According to r²SCAN, A15 IrV<sub>3</sub> (T = 600 K) has a frequency below which heat is carried (50%) of 106 cm-1 and a frequency below which heat is carried (90%) of 256 cm-1. According to r²SCAN, cubic barium metastannate (T = 600 K) has a median free path (heat carriers) of 6.6 nm, a median speed (heat carriers) of 3.3 km/s and a median lifetime (heat carriers) of 2.8 ps. According to r²SCAN, Ni<sub>4</sub>TiZr<sub>2</sub>Sb<sub>4</sub> [I-42m, No. 121] has a highest mode slope of 3.3 cm-1/GPa, a highest mode Gruneisen parameter of 1.53, a least Gruneisen parameter of modes from 50 cm-1 of 0.5 and a bulk modulus of 119 GPa. At the r2SCAN + SOC level, D022 VAl3 [I4/mmm] (remark: The undoped crystal's own electrons and holes change the coefficient by 10 μV/K or more up to 10²¹ per cm³ at 300 K, up to 10²¹ at 600 K and up to 10²¹ at 900 K, and the second set's often at heavier doping and lower temperature too. Those values hang on the overlap, and on giving electrons and holes the same relaxation time. HSE06 gives these bands no gap) shows a undoped carriers of each sign (300 K) of 3.3e+20 per cm³, a undoped carriers of each sign (600 K) of 4.6e+20 per cm³ and a undoped carriers of each sign (900 K) of 6.3e+20 per cm³.